DFT results

TeSe2 (P-3m1) / rev-vdW-DF2 / ΔE (vs. P41212 phase) -144.4 meV per atom
α-quartz silica / non-SCC DFTB (tight binding) / ΔE (vs. P41212 phase) -1.77 meV per atom
GeSe2 (Pa-3) / optB88-vdW (remark: doubtful: it includes the strain energy of another functional's geometry) / ΔE (vs. P41212 phase) 44.91 meV per atom